Calculated properties

Within GGA-PBEsol, LiBSiO4 (I-4) is found to have a heat of formation of -2.65 eV atom⁻¹. Within SCAN, Zn3InAlO6 (#160) (at a pressure of 5 GPa) is found to have a computed Eg (direct) of 0.334 eV.